{"compound": "Sr2AlTaO6", "space_group": "P4/mmm", "method": "DFT (PBEsol)", "incompressibility [GPa]": 181}
{"compound": "InSiTe3", "space_group": "R-3", "method": "HSE06+D3(BJ)", "incompressibility [GPa]": 35}
{"compound": "HfPtPd2", "space_group": "P4/mmm", "method": "SevenNet-0 (machine-learned potential)", "incompressibility [GPa]": 202}
{"compound": "Y2PtCu", "space_group": "P4/mmm", "method": "PET-MAD-S 1.6 (machine-learned potential)", "incompressibility [GPa]": 86}
{"compound": "MgCd2Ge3As6", "space_group": "C2", "method": "DFT (PBEsol)", "incompressibility [GPa]": 58}
{"compound": "K4Na2AsBi", "space_group": "P-6m2", "method": "SevenNet-l3i5 (machine-learned potential)", "incompressibility [GPa]": 13}
{"compound": "Sc4PdAg3", "space_group": "P4/mmm", "method": "MACE-MPA-0 (machine-learned potential)", "incompressibility [GPa]": 75}
{"compound": "ZrPt2Ni", "space_group": "P4/mmm", "method": "DFT (PBEsol)", "incompressibility [GPa]": 230}